DFT results

[DFT-PBEsol] CaRuBN in P4/nmm, O substituting for N, 1 in 8: substitution energy = -3.37 eV
[PET-OMat-S (machine-learned potential)] BaPt2Zn2 in I4/mmm, K substituting for Ba, 1 in 5: substitution energy = 1.63 eV
[hybrid DFT (HSE06)] LaYAg2 in Fm-3m, Li substituting for Ag, 1 in 16: substitution energy = 0.66 eV
[AM05] chalcopyrite ZnGeP2 in I-42d, Nb substituting for Ge, 1 in 8 (remark: doubtful: it includes the strain energy of another functional's geometry): substitution energy = 0.99 eV
[PET-OMat-S (machine-learned potential)] Ni6CuAl5 in C2/m, Rh substituting for Ni (next to 7 Al, 1 Cu and 6 Ni), 1 in 12: substitution energy = -0.60 eV
[DFT (LDA)] Ti2Co in Fd-3m, Zr substituting for Ti (6-fold site), 1 in 16 (remark: doubtful: it includes the strain energy of another functional's geometry): substitution energy = 0.43 eV
[DFT (LDA)] FeSi2 in P4/mmm, Sb substituting for Si, 1 in 36 (remark: doubtful: it includes the strain energy of another functional's geometry): substitution energy = 2.44 eV
[DFT-PBEsol] Pd2InSb in P-6m2, Ga substituting for In, 1 in 8: substitution energy = 0.00 eV
[PET-OMat-S (machine-learned potential)] Na2TlAs in P21/m, Li substituting for Na (next to 4 As, 5 Na and 3 Tl), 1 in 24: substitution energy = -0.21 eV
[r2SCAN+SOC] Hf2TaNbC4 in I4/mmm, Si substituting for C (next to 4 Hf, 1 Nb and 1 Ta), 1 in 16: substitution energy = 4.04 eV
[DFT-PBEsol] AgCu6 in I4/mmm, Zn substituting for Ag, 1 in 5: substitution energy = -0.62 eV
[MACE-MPA-0 (machine-learned potential)] BaNiRuGe2 in I-4m2, Mn substituting for Ru, 1 in 5: substitution energy = 0.72 eV
[PET-OMat-S (machine-learned potential)] TiPtS4 in P-3m1, Fe substituting for Ti, 1 in 4 (remark: doubtful: it includes the strain energy of another functional's geometry): substitution energy = 3.47 eV
[DFT-PBEsol] K4Na2AsBi in P-6m2, Se substituting for Bi, 1 in 4: substitution energy = -1.15 eV
[PET-OMat-S (machine-learned potential)] LaTa4O12 in Im-3m, Sb substituting for Ta, 1 in 8: substitution energy = 5.62 eV
[TM] cubic CaSiO3 perovskite, Ir substituting for Si, 1 in 7 (remark: doubtful: it includes the strain energy of another functional's geometry): substitution energy = 8.28 eV
[PET-OMat-S (machine-learned potential)] SrMg5In2 in Immm, Sn substituting for In, 1 in 6: substitution energy = -0.39 eV
[hybrid DFT (HSE06)] PdSe2 in Pa-3, Sb substituting for Pd, 1 in 8: substitution energy = 1.31 eV
[r2SCAN+rVV10] Cd6S4SeTe in P1, Al substituting for Cd (next to 2 S, 1 Se and 1 Te), 1 in 12: substitution energy = 0.35 eV
[r2SCAN+rVV10] In4Ga2AsSb5 in P3m1, Sn substituting for In (site 2 of 4), 1 in 12 (remark: doubtful): substitution energy = 0.70 eV
[SevenNet-0 (machine-learned potential)] Co2HfSi2 in I4/mmm, Zn substituting for Co, 1 in 10: substitution energy = 1.46 eV
[r2SCAN+rVV10] Mo3NiB3 in Cmcm, Cr substituting for Mo (15-fold site), 1 in 18: substitution energy = 0.64 eV
[BEEF-vdW] CV2 in P-3m1, Ir substituting for V, 1 in 18 (remark: doubtful: it includes the strain energy of another functional's geometry): substitution energy = 0.83 eV
[WC] TlSe-type InGaTe2 in I4/mcm, Rh substituting for Ga, 1 in 8 (remark: doubtful: it includes the strain energy of another functional's geometry): substitution energy = 1.80 eV
[DFT-PBEsol] PdNiGe in P4/nmm, In substituting for Ni, 1 in 8: substitution energy = 2.84 eV
[DFT (r2SCAN)] La3YPt8 in Cm, Ca substituting for La (next to 4 La and 12 Pt), 1 in 9: substitution energy = 0.23 eV
[r2SCAN+rVV10] 2H-CuAlO2 in P63/mmc, Fe substituting for Al, 1 in 8: substitution energy = 4.64 eV
[hybrid DFT (HSE06)] Ti4W4C5 in R3m, Zr substituting for Ti (3-fold site), 1 in 8: substitution energy = 0.41 eV
[hybrid DFT (HSE06)] CaMgLa2 in P4/mmm, Ta substituting for Ca, 1 in 8: substitution energy = 2.88 eV
[DFT (r2SCAN)] MoPt9In2 in P4/mmm, Cu substituting for Pt (site 3 of 4), 1 in 18: substitution energy = 0.28 eV
[PET-OMAD-S (machine-learned potential)] La2Au3Ag in Fmmm, In substituting for Au (site 1 of 2), 1 in 18 (remark: doubtful: it relaxed to a cell whose proportions differ from the given one's by over 8%): substitution energy = 0.05 eV
[DFT (r2SCAN)] cinnabar-type CdTe, Rh substituting for Cd, 1 in 12: substitution energy = 1.80 eV